| compound | case | method | substitutional energy [eV] |
|---|---|---|---|
| stannite-type silver zinc tin sulfide | Ti replacing Sn, substituted fraction x = 1/4 | SevenNet-l3i5 (machine-learned potential) | -2.3 |